Calculated properties

PBE predicts that GaAl<sub>2</sub>N<sub>3</sub> (space group P3m1, #156) ((0001)-plane biaxial strain: +1%) has a CBM effective mass of 0.27 m_e.

PBE gives Na<sub>2</sub>H<sub>2</sub>SbCl (space group Pm, #6) a CBM effective mass of 0.19 m_e.

PBEsol gives Zn<sub>3</sub>O<sub>2</sub>S (space group Imm2, #44) a CBM effective mass of 0.11 m_e.

PBEsol+D3 predicts that double perovskite Cs<sub>2</sub>AgInF<sub>6</sub> (space group Fm-3m, #225) has a CBM effective mass of 0.42 m_e.

PBE gives CaZn<sub>2</sub>O<sub>3</sub> (space group C2, #5) a CBM effective mass of 0.30 m_e.

PBE gives AgMgAsS<sub>3</sub> (space group Cc, #9) a CBM effective mass of 0.54 m_e.

PBE gives K<sub>4</sub>TeO<sub>5</sub> (space group P-1, #2) a CBM effective mass of 0.50 m_e.

PBE+rVV10L predicts that ZrHf2S6 (space group P-3m1) has a CBM effective mass of 0.62 m_e.